First-principles data

- trigonal ordered GaTe0.25Se0.75 (space group P3m1), +2.4% isotropic strain within the (0001) plane: PBE+D3(BJ) average volume per atom 27 Å^3/atom
- Ag4AlVO6 (space group F222), +2% uniaxial strain along [010]: PET-OMat-S (machine-learned potential) average volume per atom 13 Å^3/atom
- monoclinic Ti5WC3 (space group Cm): GFN1-xTB (tight binding) average volume per atom 12 Å^3/atom
- rhombohedral Zr3NbC4 (space group R-3m), +0.5% isotropic strain within the (0001) plane: DFT (PBE) average volume per atom 13 Å^3/atom